Calculated properties

r²SCAN run on amorphous Ga-Zn-O with Ga:Zn = 5:1, O atom (bonded to 3 Ga; 3.75 Å from the defect) at an O vacancy (charge 0; the missing O was bonded to 3 Ga; nearest metals Ga at 1.5 Å, Ga at 1.7 Å, Ga at 2.9 Å, Ga at 3.0 Å and Zn at 3.5 Å) (remark: such values missed their lab check; a learned potential made the glass) finished: electric quadrupole coupling constant C_Q of the O-17 nucleus = 6.32 MHz, η (EFG) = 0.32
HSE06 on r2SCAN geometries run on amorphous In-Ga-O with In:Ga = 2:1, O atom (bonded to 4 In at 2.11 to 2.25 Å), undefected host, quenched structure no. 5 (remark: such values missed their lab check; a learned potential made the glass) finished: electric quadrupole coupling constant C_Q of the O-17 nucleus = -2.46 MHz
HSE06 on r2SCAN geometries run on amorphous indium gallium zinc oxide with an atomic ratio of In:Ga:Zn = 1:3:6, O atom (bonded to 4 Zn; 3.57 Å from the defect) at an O vacancy (charge 0; the missing O was bonded to 1 Ga and 3 Zn; nearest metals Zn at 1.5 Å, Ga at 1.6 Å, Zn at 2.0 Å, Zn at 2.7 Å and Zn at 3.5 Å) (remark: such values missed their lab check; a learned potential made the glass) finished: electric quadrupole coupling constant C_Q of the O-17 nucleus = -1.97 MHz
HSE06 on r2SCAN geometries run on amorphous In-Zn-O with In:Zn = 1:2, O atom (bonded to 3 In and 1 Zn; 3.52 Å from the defect) at interstitial H (charge +1; as a hydroxyl; nearest metals Zn at 2.3 Å, In at 2.5 Å, In at 2.6 Å, In at 2.8 Å and In at 2.9 Å) (remark: such values missed their lab check; a learned potential made the glass; the sign means little, as η is near 1) finished: electric quadrupole coupling constant C_Q of the O-17 nucleus = 1.99 MHz
r²SCAN run on amorphous Ga-Zn-O with Ga:Zn = 2:1, O atom (bonded to 2 Ga and 1 Zn; 3.92 Å from the defect) at an O vacancy (charge +2; the missing O was bonded to 2 Ga and 2 Zn; nearest metals Ga at 2.2 Å, Zn at 2.4 Å, Ga at 2.4 Å, Zn at 2.7 Å and Zn at 2.8 Å) (remark: such values missed their lab check; a learned potential made the glass) finished: electric quadrupole coupling constant C_Q of the O-17 nucleus = -2.47 MHz, η (EFG) = 0.08
HSE06 on r2SCAN geometries run on amorphous indium gallium zinc oxide with an atomic ratio of In:Ga:Zn = 5:1:3, O atom (bonded to 1 In, 1 Ga and 1 Zn; 3.04 Å from the defect) at an O vacancy (charge 0; the missing O was bonded to 4 In; nearest metals In at 1.8 Å, In at 1.9 Å, In at 1.9 Å, In at 3.6 Å and In at 3.7 Å) (remark: such values missed their lab check; a learned potential made the glass) finished: electric quadrupole coupling constant C_Q of the O-17 nucleus = -5.10 MHz
HSE06 on r2SCAN geometries run on amorphous indium gallium zinc oxide with an atomic ratio of In:Ga:Zn = 3:1:1, O atom (bonded to 2 In; to 3 In without the defect; 1.92 Å from the defect) at an O vacancy with one H 3.6 Å away (charge -1; as H on metal; the missing O was bonded to 3 In; the metals nearest to the vacant site are Ga at 1.7 Å, In at 1.7 Å, In at 2.3 Å, In at 3.1 Å and In at 3.1 Å) (remark: such values missed their lab check; a learned potential made the glass; it may ionize in a larger cell; metals trap two of the electrons, and in HSE06 such forms are almost never as stable as charge +1) finished: electric quadrupole coupling constant C_Q of the O-17 nucleus = 4.98 MHz
r²SCAN run on amorphous Ga-Zn oxide (Ga:Zn = 1:1), O atom (bonded to 1 Ga and 2 Zn; 3.90 Å from the defect) at interstitial H (charge -1; as H on metal; nearest metals Ga at 1.6 Å, Zn at 2.1 Å, Ga at 2.9 Å, Zn at 3.0 Å and Zn at 3.3 Å) (remark: such values missed their lab check; a learned potential made the glass; usually not the lowest form at this charge) finished: electric quadrupole coupling constant C_Q of the O-17 nucleus = -4.09 MHz, η (EFG) = 0.88